Calculated properties

Calculations on Ge2VSbTe5 (space group P3m1) ((0001) plane strained biaxially by -2.25%, remaining dimensions unchanged) with LDA yield a magnetic moment per atom of 0.23 μB/atom.

With PBE, we obtain for CuVAsO6 (space group Cc) a magnetic moment per atom of 0.11 μB/atom.